Computed values

HSE06+BSE gives yttrium tantalum oxide (YTaO₄) (space group P4/nbm) a binding energy of the lowest direct exciton of 0.951 eV and a refractive index at 589 nm with excitons of 2.183.